Task: estimate the optB88-vdW//r2SCAN+rVV10 result for the reaction Ge2H6 → GeH3* + GeH3* (opening one of the surface's Si-O bonds) on dehydrated amorphous SiO2 with 1.4 free OH groups per nm² and strained, exposed Si atoms (1.45 nm² cell) (remark: r2SCAN+rVV10 missed its lab check on barriers; one patch of a glass that a learned potential made; the slab has a lower form).
Answer: activation barrier (from the adsorbed state) 1.23 eV and transition-state energy (relative to the separated reactants) 0.56 eV

Task: estimate the rev-vdW-DF2//r2SCAN+rVV10 result for the etch step (*Si)2(*SiH)SiF + HF(g) → (*Si)(*SiH)SiF2 + *SiH (HF breaking the Si-Si back bond) on Si(100)-(2×1) slab fully H-capped at the dimers, one H per dimer atom (1.18 nm² cell) (remark: r2SCAN+rVV10 missed its lab check on barriers).
Answer: activation barrier (from the adsorbed state) 1.51 eV, transition-state energy (relative to the separated reactants) 1.17 eV and reverse barrier 1.90 eV